{"compound": "KLuSe₂", "space_group": "R3̄m, No. 166", "method": "r2SCAN+rVV10", "effective mass of electrons [mₑ]": 0.49}
{"compound": "C₁₄H₁₂N₄O₃", "space_group": "P1̄, No. 2", "method": "r2SCAN+rVV10 shifted to the HSE06 gap", "direct optical absorption onset E_onset at 1 μm⁻¹ [eV]": 4.10, "calculated absorption onset relative to the band gap [eV]": 0.03, "direct optical absorption onset E_onset at 10 μm⁻¹ [eV]": 4.23, "direct optical absorption coefficient α at λ = 589 nm [per μm]": 0.00, "ideal PCE at 0.5 μm absorber thickness (direct transitions only) [%]": 0.0}
{"compound": "LaAg₈Al₄", "space_group": "I4/mmm, No. 139", "method": "DFT (r2SCAN)", "remark": "metallic, and in good metals electrons carry most of the heat", "ratio of bulk modulus to shear modulus": 3.16, "vl [km/s]": 4.19, "shear sound velocity [km/s]": 1.98, "Debye velocity [km/s]": 2.22, "θ_Debye [K]": 252, "κ_min [W m⁻¹ K⁻¹]": 0.66}
{"compound": "Sc₃ZrO", "space_group": "P4/mmm, No. 123", "method": "DFT (r2SCAN)", "average volume of scandium atoms by Bader partitioning [Å³]": 14.8, "average volume of zirconium atoms by Bader partitioning [Å³]": 37.3, "average volume of oxygen atoms by Bader partitioning [Å³]": 12.9}
{"compound": "LaMnZn11", "space_group": "C2/m", "method": "DFT (r2SCAN)", "single-crystal elastic constant C11 [GPa]": 143, "single-crystal elastic constant C12 [GPa]": 53.0, "single-crystal elastic constant C13 [GPa]": 49.7, "single-crystal elastic constant C22 [GPa]": 145, "single-crystal elastic constant C23 [GPa]": 63.9, "single-crystal elastic constant C33 [GPa]": 151}
{"compound": "Rb4K2BiSb", "space_group": "P-6m2", "method": "hybrid DFT (HSE06)", "calculated VBM–CBM gap [eV]": 0.58}
{"compound": "Ca₂MoO₅", "space_group": "C2, No. 5", "method": "DFT (r2SCAN)", "ratio of bulk modulus to shear modulus": 2.58, "vl [km/s]": 5.86, "shear sound velocity [km/s]": 2.96, "Debye velocity [km/s]": 3.32, "θ_Debye [K]": 401, "κ_min [W m⁻¹ K⁻¹]": 1.1}
{"compound": "CuOsCl6", "space_group": "C2/m", "system": "189Os Mössbauer spectrum", "method": "r2SCAN+rVV10", "isomer shift δ at the Os site referred to the iridium-189 source [mm/s]": 0.99}
{"compound": "BaCuInP₂", "space_group": "C2/m, No. 12", "method": "DFT (r2SCAN)", "average volume of barium atoms by Bader partitioning [Å³]": 29.1, "average volume of copper atoms by Bader partitioning [Å³]": 14.2, "average volume of indium atoms by Bader partitioning [Å³]": 20.6, "average volume of phosphorus atoms by Bader partitioning [Å³]": 29.1}
{"compound": "ScNb2Al4", "space_group": "I4/mmm", "method": "DFT (r2SCAN)", "Sc 3d PDOS at EF (states/eV/Sc atom)": 0.54, "Nb 4d PDOS at EF (states/eV/Nb atom)": 0.66, "Al 3p PDOS at EF (states/eV/Al atom)": 0.13}
{"compound": "MoO₂Te", "space_group": "P1̄, No. 2", "method": "r2SCAN+U", "product of resistivity and electron mean free path along the least favourable axis [×10⁻¹⁶ Ω m²]": 79.9}
{"compound": "gamma-SeO₂", "space_group": "Pmc2₁, No. 26", "method": "r2SCAN+rVV10", "Se 4p electron count per atom (filled states)": 2.1, "centroid of the occupied Se 4p PDOS (E_VBM = 0) [eV]": -4.77, "O 2p electron count per atom (filled states)": 4.7, "centroid of the occupied O 2p PDOS (E_VBM = 0) [eV]": -2.54}
{"compound": "La₂MgPt₂", "space_group": "P4/mbm, No. 127", "method": "DFT (r2SCAN)", "average volume of lanthanum atoms by Bader partitioning [Å³]": 22.3, "average volume of magnesium atoms by Bader partitioning [Å³]": 14.7, "average volume of platinum atoms by Bader partitioning [Å³]": 32.4}
{"compound": "Tm3Ru2Ge3", "space_group": "Cmcm", "method": "DFT (r2SCAN)", "ωp [eV]": 2.26, "√⟨v_F²⟩ [×10⁵ m/s]": 3.23, "ρ0λ product [×10⁻¹⁶ Ω m²]": 33.3, "lowest plasma frequency ωp [eV]": 1.76, "largest principal plasma frequency [eV]": 2.90, "resistivity–mean free path product along the best axis [×10⁻¹⁶ Ω m²]": 21.4}
{"compound": "Sc₅NiRh₄", "space_group": "P4/mmm, No. 123", "method": "DFT (r2SCAN)", "interband part of Im ε(ω) at a photon energy of 3 eV": 7.2, "interband part of Im ε(ω) at a photon energy of 5 eV": 13}
{"compound": "AgGaTeSe", "space_group": "Cc, No. 9", "method": "hybrid DFT (HSE06)", "calculated direct band gap [eV]": 1.29, "calculated band gap including spin-orbit coupling [eV]": 1.17, "calculated minimum direct band gap with spin-orbit coupling [eV]": 1.17}